Calculated properties

[HSE06] cubic BAs [F-43m], Sn on As's site (remark: this charge state isn't settled): Sn–B nearest-neighbour bond length for charge +1 = 2.17 Å, magnitude of the Sn displacement from its lattice site for defect charge +1 = 0.05 Å
[r2SCAN] zinc-blende BP [F-43m], Sn on P's site: Sn–B nearest-neighbour bond length for charge -1 = 2.14 Å, magnitude of the Sn displacement from its lattice site for defect charge -1 = 0.01 Å